{"compound": "CoFe3In4O12", "space_group": "P21/m", "method": "r2SCAN+U", "magnetization M [μB/atom]": 0.0}
{"compound": "Ti2Zn3Si", "space_group": "Cmmm", "method": "r²SCAN", "magnetization M [μB/atom]": 0.0}
{"compound": "OsSb2O7", "space_group": "Cc", "method": "r2SCAN+rVV10", "magnetization M [μB/atom]": 0.0}
{"compound": "SrMo2O7", "space_group": "P-1", "method": "r²SCAN", "magnetization M [μB/atom]": 0.0}
{"compound": "FeCN3H6S2", "space_group": "C2/m", "method": "r2SCAN+rVV10", "magnetization M [μB/atom]": 0.0}
{"compound": "CaNi2O3(O2)", "space_group": "Pmmn", "method": "HSE", "magnetization M [μB/atom]": 0.0}
{"compound": "Al2RuO5", "space_group": "P-1", "method": "r²SCAN", "remark": "the magnetic order is undecided", "magnetization M [μB/atom]": 0.2}
{"compound": "Ge2Bi5", "space_group": "Pmmn", "method": "r2SCAN+rVV10", "magnetization M [μB/atom]": 0.0}
{"compound": "KNaMo2O6", "space_group": "P4/mmm", "method": "r²SCAN", "magnetization M [μB/atom]": 0.0}
{"compound": "CuZn2O3", "space_group": "P63/mmc", "method": "r²SCAN", "remark": "the magnetic order is undecided", "magnetization M [μB/atom]": 0.2}
{"compound": "CoFe2GeTe2", "space_group": "R3m", "method": "r²SCAN", "remark": "the magnetic order is undecided", "magnetization M [μB/atom]": 0.0}
{"compound": "Ba2TiO4 (barium orthotitanate)", "space_group": "I4/mmm", "method": "r²SCAN", "magnetization M [μB/atom]": 0.0}